a Si vacancy with added H near the interface of HfO2/SiO2 on Si0.75Ge0.25(001) strained to Si, 3.1 Å into the Si0.75Ge0.25 from interface 1, the upper (001) face of Si0.75Ge0.25 against SiO2 by HSE06 (remark: one site in one model; the defect moves or rebonds away from this site; an unsure charge correction; not checked against measurements) => passivation reaction energy relative to H2 molecules, with the Fermi level at Si0.75Ge0.25 midgap (negative if exothermic) -0.01 eV
bare Ru(0001), Hf(NO3)4 adsorbed on a full inhibitor layer of butanethiol (bound by BuSH → C4H9S* + ½ H2; 5.7 per nm²), 1.57 nm² cell by rev-vdW-DF2//r2SCAN+rVV10 (remark: not checked against measurements; the adsorbed precursor is ionized, so this holds only at about one per cell) => adsorption energy of the intact molecule, negative when bound -0.79 eV
organosilicate glass (SiCOH) with CH3/Si = 2/3 (Si27C18O45H54 model), one Cl2 molecule, at the bottleneck of one simulation cell, centered 1.81 Å from the nearest atom of the unperturbed glass, shortest guest–host contact Cl···H 2.61 Å by rev-vdW-DF2 on r2SCAN+rVV10 geometries (remark: not checked against measurements; the glass is a bond-switching model; for the intact gas, which may also react with the glass; a lower path may be missing; the top is approximate, as no saddle converged) => E_TS − E_gas for permeation (TS: highest point of the easiest path through the glass, gas: free-gas reference state) 0.79 eV, activation energy for diffusion, from the most stable site to the top of the easiest path through the glass 1.03 eV
SiO2 on Si(001) (model 2), Si atom (bonded to 1 H at 1.50 Å, 2 O at 1.64 Å and 1 Si at 2.28 Å; bonded to the added H; 0.4 Å into the amorphous SiO2 from the interface) at interstitial H (charge 0; spin moment 1 μB; 0.1 Å into the Si from the interface) in a stack by HSE06 (remark: one small model of the interface) => q_Si (IAO, ground state) 1.17 e
gas-phase reaction WCl3(OiPr)3 → WCl3(OiPr)2 + OiPr by a collision-limit estimate on ωB97M(2)//PBE0-D3(BJ) (remark: not checked against measurements) => log10 of an upper bound on the high-pressure rate constant in s⁻¹ at 200 °C -14.2, log10 of an upper bound on the high-pressure rate constant in s⁻¹ at 300 °C -8.1, log10 of an upper bound on the high-pressure rate constant in s⁻¹ at 400 °C -3.8
wurtzite AlN with zirconium substituted on 6.25% of cation sites and a compensating cation-vacancy concentration of 2.08% of cation sites, (0001) film, -1% biaxial strain, one Al44Zr3N48 SQS by LDA (remark: the same calculation in r2SCAN+rVV10 missed its lab check) => thickness-extensional coupling factor squared, k_t² 11.4 %
W(110) (clean surface), (cyclopentadienyl)tris(dimethylamido)hafnium adsorbed on a full inhibitor layer of 1-hexyne (bound by BuCCH → C6H9* + ½ H2; 5.4 per nm²), less one molecule per cell,, 1.48 nm² supercell, gas pressure 10 Pa by transition-state theory on r2SCAN+rVV10 (remark: not checked against measurements; with estimated vibrations) => log₁₀ of the equilibrium fractional surface coverage of the undissociated molecule at 250 °C, reactions excluded -9.7
amorphous SiO2 with 4.1 OH/nm², reaction O-H* + SiMe3Cl → O-SiMe2Cl* + CH4 (first ligand exchange), cell cross-section 1.45 nm² parallel to the surface by ωB97M-V//r2SCAN+rVV10 (remark: not checked against measurements; one patch of a glass that a learned potential made) => reactant adsorption energy (negative if bound) -0.87 eV, ΔE_rxn from the separated reactants to the separated products -1.73 eV, reaction energy from separated reactants to adsorbed products, before desorption -1.93 eV, energy required to desorb the gaseous product 0.20 eV
the gas-phase reaction InH3(NH3) → InH3 + NH3 by PBE0-D3(BJ) => r(In-N), leaving ligand, reactant geometry 2.393 Å, total bond order to the leaving ligand (Wiberg-Mayer analysis) 0.36, reciprocal of the compliance constant of the bond that breaks 64 N/m, Bader charge of the leaving ligand in the reactant 0.10 e, electronic dissociation energy to unrelaxed fragments 89 kJ mol⁻¹
the gas-phase reaction MoO(NH2)4 → MoO(NH2)3 + NH2 by a collision-limit estimate on ωB97M-V//PBE0-D3(BJ) (remark: not checked against measurements) => log10 of an upper bound on the high-pressure rate constant in s⁻¹ at 200 °C -2.1, log10 of an upper bound on the high-pressure rate constant in s⁻¹ at 300 °C 1.7, log10 of an upper bound on the high-pressure rate constant in s⁻¹ at 400 °C 4.3
Al self-diffusion along the coincidence interface of Al(111) with N-terminated TiN(111), periodic interface cell with 13:12 surface cells, 16.1° between the lattices, TiN strain -1.7% × -1.7% by r2SCAN (remark: this method missed its lab check; an idealized interface; the clean interface may be only metastable; may depend on the cell's width) => Al self-interstitial atom formation energy 2.54 eV
amorphous Si3N4 with 4.3×10¹⁴ cm⁻² NH2 and 4.3×10¹⁴ cm⁻² NH, pivalic acid adsorbed, cell footprint 1.16 nm² by transition-state theory on HSE06-D3(BJ)//r2SCAN+rVV10 (remark: not checked against measurements; one patch of a glass that a learned potential made; the slab has a lower form) => Arrhenius activation energy of molecular desorption at 250 °C 1.02 eV, decadic logarithm of the molecular desorption rate constant in s⁻¹ at 150 °C 5.6, decadic logarithm of the molecular desorption rate constant in s⁻¹ at 250 °C 8.0, decadic logarithm of the molecular desorption rate constant in s⁻¹ at 350 °C 9.6, decadic logarithm of the molecular desorption rate constant in s⁻¹ at 450 °C 10.7